Calculated properties

transition-state theory on rev-vdW-DF2//r2SCAN+rVV10 (no better than guessing on published processes) run on bare Ru(0001) versus methylated amorphous SiO2 (a model of SiOCH), with 2.8 Si-CH3 and 1.4 OH per nm², initial uptake of bis(ethylcyclopentadienyl)ruthenium after the inhibitor N,N-dimethylaniline (100 Pa; a full layer wherever it stays), precursor at 10 Pa (remark: this method missed its lab check on sticking probabilities; first steps on ideal surfaces, not a film's selectivity; one patch of a glass that a learned potential made; the slab may have a lower form; this approach missed its lab check on selectivity; uptake on Ru(0001) is rough; uptake on SiOCH may be too high) finished: orders of magnitude by which uptake on Ru(0001) is faster than on SiOCH at 250 °C = 5.9, orders of magnitude by which uptake on Ru(0001) is faster than on SiOCH at 350 °C = 4.2